According to HSE06 with spin–orbit coupling, holes in Mg(NO3)2·2H2O [P21/c] (remark: The holes are so heavy that they may hop rather than move in bands, which the calculation assumes) has a thermopower at 900 K for a doping level of 1e+18 cm⁻³ of 870 μV K⁻¹, a thermopower at 900 K for a doping level of 1e+19 cm⁻³ of 671 μV K⁻¹, a thermopower at 900 K for a doping level of 1e+20 cm⁻³ of 473 μV K⁻¹ and a thermopower at 900 K for a doping level of 1e+21 cm⁻³ of 273 μV K⁻¹.